Simulation summary

r2SCAN with spin–orbit coupling gives C9H12N2O5 (space group P2_1, no. 4) a valence-band spin splitting of 0.00 meV and a spin splitting of the conduction band of 0.00 meV.
r2SCAN meta-GGA gives W2O3(PO4)2 (space group Pnnm, no. 58) an average net Bader charge per W atom of 3.18 e, an average net Bader charge per P atom of 3.91 e and an average net Bader charge per O atom of -1.29 e.